First-principles data

Compound; Case; Method; Remark; Activation energy for reaction out of the adsorbed state from the Arrhenius equation at 250 °C [eV]; log10 of the forward rate constant from the adsorbed state (s⁻¹) at 250 °C
amorphous Si3N4 with 4.3 NH2 and 4.3 NH per nm², carrying the product of Ru(PhEt)(Et-chd) → Ru(PhEt)* + Et-chd; reaction Ru(PhEt)* + H2 → Ru(PhEt)(H2) (which leaves the surface, with the co-reactant's H-H bond parted), 1.16 nm² cell, gas at 10 Pa; transition-state theory on ωB97M-V//r2SCAN+rVV10; "not checked against measurements; a higher saddle may lie on the way; a lower path may exist; a spin crossing wasn't calculated; an upper limit; includes a rearrangement of the surface; its edge-sharing tetrahedra may be unusually reactive; its electronic state is in doubt; one patch of a glass that a learned potential made; the precursor's own reaction is doubtful; the reference surface relaxed to a lower form; the slab has a lower form; the surface rearranged as it relaxed"; 0.65; 4.5